{"compound": "SrSm₂Zr₄F₂₄", "space_group": "P4/mmm", "method": "PBE0", "remark": "4f moments left out", "net magnetization [μ_B/atom]": 0.00}
{"compound": "La₂Ir₂In", "space_group": "P4/mbm", "method": "r2SCAN", "net magnetization [μ_B/atom]": 0.00}